Simulation summary

Calculations on a neutral monovacancy (V_Ag) (site 1 of 2) in 4H hexagonal Ag (36-atom supercell) with DFT-PBEsol (remark: doubtful) yield a density of states within about 0.4 eV of the Fermi level of 0.294 states/eV per atom.
Calculations on substitutional Sn on the In site (Sn_In) in In2GaTe3 [P-3m1, #164] (with 12.5% tin) with DFT-r2SCAN yield a density of states within about 0.4 eV of the Fermi level of 0.414 states/eV per atom.